Simulation summary

When Bi2AuTl (space group P4/mmm, #123) is calculated with LDA (remark: doubtful), the ⟨v_F⟩ is 7.522 10⁵ m/s.
We ran PBE on TiBe2GeO6 (space group R3, #146) and found that its calculated direct band gap is 3.138 eV.